Q: What does r²SCAN give for an O atom (bonded to 4 In; 3.10 Å from the defect) at an O vacancy holding one H (charge +1; as H on metal; the missing O was bonded to 4 In; nearest metals In at 2.0 Å, In at 2.4 Å, In at 2.5 Å, In at 2.6 Å and In at 3.4 Å) in amorphous In2O3 (remark: not checked against measurements; a learned potential made the glass; without the cell's charged background, about 0.2 eV higher per unit of positive charge; with the core hole its sign may differ)?
A: The initial-state O 1s binding energy relative to the average for oxygen in the defect-free film is -0.19 eV and the defect-induced initial-state shift in the O 1s binding energy of the same atom is 0.12 eV.

Task: estimate the GGA-PBEsol result for the band of the Si-O stretch of O bonded to Ru and Si (mixed with the bend of OH bonded to Ru and Si; one mode per cell) at the reacting site after the step O-Ru(EtCp)* + N2H4 → O-Ru(NHNH2)* + EtCpH (earlier: Ru(EtCp)(dmpd) binds at O-H and loses dmpd as Hdmpd; dmpd = 2,4-dimethylpentadienyl) on hydroxylated α-cristobalite SiO2(101) (single silanols, 4.9 OH/nm²) (1.6 nm² surface cell) (remark: the product may have lower forms).
Answer: ⟨d⟩ of the stretching bonds 1.600 Å

Q: What does PBEsol on r2SCAN geometries give for vacancy-assisted Ru migration in cubic aluminum (Fm-3m, No. 225) (substitutional on the Al site, paired with V_Al) (remark: the same calculation in r2SCAN missed its lab check on differences between solutes)?
A: The Q with thermal equilibrium vacancies is 2.68 eV and the activation energy of diffusion at a fixed vacancy concentration is 1.99 eV.

Q: What does RPBE//rev-vdW-DF2 give for the TiCl4* + H* → TiCl3* + HCl* step on Si-terminated TiSi2(111) in the C54 structure at 17.6 nm⁻² H precoverage (supercell area of 1.36 nm²) (remark: the layer has a lower arrangement that the search missed; the barrier may be too high, as the path starts above the reactants' lowest state; the surface itself rearranges; the layer rearranges into a higher form than its reference, and a lower one may exist; the search may have missed a lower arrangement of the layer; may include a further rebuilding of the surface; it binds differently on the clean surface)?
A: The TS energy shift, covered minus clean surface, gas-referenced is 0.86 eV.

Q: What does GGA-PBEsol give for the band of the Ru-O stretch of O bonded to Mo and Ru (one mode per cell) at the reacting site after the step MoO2Cl2 → MoO2Cl* + Cl* on Ru(0001), with a quarter layer of O in hcp hollows (2×2) (1.0 nm² surface cell) (remark: such values missed their lab check in r2SCAN+rVV10; the product may have lower forms)?
A: The harmonic normal-mode frequency is 373 cm^-1.

Task: estimate the ωB97X-D3(BJ) result for the gas-phase reaction GeCl3OCH3 + CH3OH → GeCl2(OCH3)2 + HCl.
Answer: R_Ge–Cl (reacting bond in reactant 1) 2.10 Å, Mayer bond order of the first reactant's reacting germanium–chlorine bond 1.12, atomic charge of Ge in the first reactant from Hirshfeld population analysis 0.48 e, separation between the H and O atoms of the second reactant's reacting bond 0.96 Å and Mayer bond order of the second reactant's reacting hydrogen–oxygen bond 0.98

Task: estimate the GGA-PBEsol result for the band of the O-H stretch of hydrogen-bonded OH bonded to two Al (one mode per cell) at the reacting site after the step O-H* + HfCl4 → O-HfCl3* + HCl on hydroxylated α-Al2O3(0001) surface with 15.3 bridging OH groups per nm² (1.4 nm² surface cell) (remark: not checked against measurements; the product may have lower forms; rough, from few k-points).
Answer: in-plane IR intensity per cell (x + y) 260 km/mol

Q: What does r2SCAN+rVV10 give for hexafluorobutadiene on a clean Cu(100) surface (molecular adsorption, coverage 0.99 nm⁻²)?
A: The minimum C-Cu distance between adsorbate C and surface Cu is 1.97 Å, the minimum F-Cu distance between adsorbate F and surface Cu is 2.23 Å, the largest C-C bond length change upon adsorption is 0.174 Å and the largest change in carbon-fluorine bond length on adsorption is 0.122 Å.

Q: What does LAK ΔSCF on r2SCAN geometries give for a Ga atom (with a share of the trapped electrons; neighbours O at 1.89, 1.90 and 1.90 Å; nearest metal In at 2.70 Å; 1.47 Å from the defect) at an O vacancy (charge 0; the missing O was bonded to 1 In and 2 Ga; nearest metals Ga at 1.5 Å, In at 1.5 Å, Ga at 2.5 Å, Ga at 3.3 Å and In at 3.4 Å) in indium gallium oxide (amorphous, 1 In per 2 Ga) (remark: not checked against measurements; a learned potential made the glass)?
A: The ΔBE(Ga 2p) relative to the Ga mean in the defect-free film is -0.64 eV.

Task: estimate the PW6B95-D3(BJ)//ωB97X-D3(BJ) result for the vapor-phase ligand metathesis of HfI4 with GeH4 giving HfHI3 and GeH3I (remark: not checked against measurements).
Answer: heat of reaction ΔH at 298 K 118.1 kJ mol⁻¹

Q: What does r2SCAN+rVV10 give for the reaction OH* + NH3 → NH2* + H2O (surface group's replacement) on hydroxyl-terminated β-Ga2O3(010), 5.8 terminal OH and 5.8 bridging OH per nm² (1.37 nm² supercell)?
A: The Ga–N distance for the bond formed in the reaction, in the product is 1.91 Å.

Task: estimate the r2SCAN+rVV10 result for a C atom (in C6H18N3Ti; bonded to 3 H and N; C-N 1.44 Å) of the adsorbed product of the step Ti(NMe2)4 → Ti(NMe2)3* + NMe2* on bare Ta(110) (coverage 0.81 per nm²) (remark: the product may have lower forms).
Answer: d_min(C–H) 1.09 Å, largest bond length d(C–H) 1.10 Å and vertical position with respect to the top non-H surface atom prior to adsorption 4.0 Å

Q: What does rev-vdW-DF2//r2SCAN+rVV10 give for the etch step *InCl2 + Cl2(g) → *InCl2-Cl + Cl (on 1 P), where Cl is shared with In (Cl2 splitting its Cl-Cl bond; once the site has reacted with 2 Cl2) on bare InP(110) (1.47 nm² cell) (remark: not checked against measurements; the reference surface relaxed to a lower form)?
A: The reaction energy relative to the separated reactants is -2.56 eV.

Q: What does B3LYP-D4/C-PCM with no outer waters give for aqueous [Sn(C3H3O4)(H2O)3]⁺ (distorted seesaw, singlet, ligand bound by 1 carboxyl O, protonated at carboxyl O; ligand, in any protonation state: malonate)?
A: The O-H bond distance (most positive H) is 0.977 Å, the zero-point energy correction is 366.0 kJ mol⁻¹ and the coordination number of the Sn center is 4.

Task: estimate the HSE result for a Mo interstitial defect (Mo_i) in zircon-type ZrSiO4 (μ_i = μ_i(pure element) for every species) (remark: a lower state may be missing; a hybrid suits this metal reservoir poorly; not checked against measurements).
Answer: defect formation energy at mid-gap 4.46 eV, preferred defect charge q with the electron chemical potential at mid-gap 2 e, formation energy (charge +5, Fermi level at VBM) -9.01 eV, formation energy (charge +4, Fermi level at VBM) -6.98 eV, formation energy (charge +3, Fermi level at VBM) -4.89 eV and formation energy (charge +2, Fermi level at VBM) -2.00 eV

Task: estimate the PBEsol (partly with r2SCAN force constants) + T-matrix and Boltzmann transport result for a Ta interstitial defect (Ta_i) in zinc-blende boron phosphide (charge state +1, free-carrier scattering neglected) (remark: the same calculation in r2SCAN missed its lab check on dopants that give free carriers; from a small supercell, whose images affect the defect strongly).
Answer: defect density threshold for 10% suppression of κ_ph at T = 300 K 4.9e+17 cm^-3 and defect density threshold for 50% suppression of κ_ph at T = 300 K 8.3e+18 cm^-3

Task: estimate the r2SCAN with half a core hole result for an O atom (neighbours Zn at 1.98 Å (which has 6 O), Zn at 2.00 Å (4 O), In at 2.17 Å (5 O), In at 2.18 Å (6 O)) in amorphous InGaZnO4 cooled from the melt at 270 K/ps (pristine, quenched model 7, 1 eV broadening, energies calibrated against the measured ZnO peak) (remark: not checked against measurements; a learned potential made the glass).
Answer: O K-edge absorption cross section at the 1st of 2 peaks 1.19 Mb and peak absorption cross section at the oxygen K edge (2nd peak out of 2) 0.45 Mb

Q: What does HISS give for H interstitial near the amorphous ZrO2/amorphous Al2O3 interface (amorphous Al2O3 layer, 0.3 Å away from interface 2, bonded to 1 oxygen when the charge is +1 and to 2 zirconium when it is -1, Fermi level at the top of the valence band of amorphous ZrO2, with respect to H2 molecules) (remark: one site in one model; not checked against measurements)?
A: The E_form(q = -1) is 4.71 eV.

Q: What does HSE06-D3(BJ)//r2SCAN+rVV10 give for the etch step (*N)2(*NH)Si(OH) + HCl(g) → (*N)2(*NH)SiCl + H2O(g) (HCl replacing OH) on β-phase Si3N4 (0001) surface functionalized with NH2 at 6.0 groups/nm² and NH at 6.0 groups/nm² (cell area 1.50 nm²) (remark: not checked against measurements; a proton is already shared or passed in the adsorbed state)?
A: The E_ads = E(surface + reactant) − E(surface) − E(reactant) is -1.01 eV.

Q: What does CCSD(T) with measured sublimation enthalpies and rev-vdW-DF2's formation energy of the solid give for the reaction 5 Ti(CH3)2Cp2(g) + 13 SiCl4(g) + 36 H2(g) → Ti5Si3(s) + 10 cyclo[CH(SiH3)CHCHCHCH](g) + 5 C2H4(g) + 52 HCl(g)?
A: The reaction enthalpy ΔH at T = 298 K is 48.07 eV.

Q: What does HSE06 on r2SCAN geometries give for the nearest metal to an H on metal at an O vacancy holding two H (charge 0) in amorphous oxide with a metal composition of In:Ga:Zn = 2:1:2 (remark: such values missed their lab check; a learned potential made the glass; most sites include a lasting rearrangement of the glass)?
A: The mean absolute ⁶⁷Zn NQCC (C_Q) across 4 sites where that atom is Zn is 23.7 MHz, the minimum magnitude of the ⁶⁷Zn quadrupolar coupling constant C_Q over 4 sites where that atom is Zn is 12.7 MHz, the maximum absolute nuclear quadrupole coupling constant C_Q of zinc-67 among 4 sites where that atom is zinc is 31.1 MHz and the 1σ width of the distribution of zinc-67 quadrupolar coupling (C_Q) magnitudes over 4 Zn sites is 7.9 MHz.

Task: estimate the HSE06 on r2SCAN geometries result for an O atom (bonded to 1 In, 1 Ga and 1 Zn; to 2 In and 1 Ga without the defect; 4.00 Å from the defect) at an O vacancy with one H 3.6 Å away (charge -1; as H on metal; the missing O was bonded to 2 In, 1 Ga and 1 Zn; the metals nearest to the vacant site are Zn at 1.8 Å, In at 1.8 Å, Zn at 2.5 Å, In at 2.7 Å and In at 3.5 Å) in amorphous oxide with a metal composition of In:Ga:Zn = 4:1:1 (remark: such values missed their lab check; a learned potential made the glass; it may ionize in a larger cell; metals trap two of the electrons, and in HSE06 such forms are almost never as stable as charge +1).
Answer: C_Q (e²qQ/h) of ¹⁷O 5.12 MHz

Task: estimate the harmonic transition-state theory on RPBE//rev-vdW-DF2 result for the reaction Al(EtCp)(CH3)* → Al(CH3)* + (EtCp)* on Al/Co-terminated CoAl(110) (remark: an adsorbate's ring lies on the surface, and has nearly left its metal).
Answer: log10 k_f(200 °C) in s⁻¹ 9.1, log10 k_f(300 °C) in s⁻¹ 9.8 and log10 k_f(400 °C) in s⁻¹ 10.3

Task: estimate the PBEsol ΔSCF on r2SCAN+rVV10 geometries result for an O atom (bonded to Ti of the surface; accepting an H bond from O) of reacted H2O2 (split into O (on Ti) and H2O (with no bond to the surface)) on NH-terminated TiN(111) (1 ML of NH on the sites of the next N layer) (adsorption density 1.08 nm⁻²) (remark: not checked against measurements; an idealized termination; other products may be lower).
Answer: O 1s core-level shift relative to O bonded to H and O in gas-phase H2O2 (adsorbate-free surface's work function added) -8.95 eV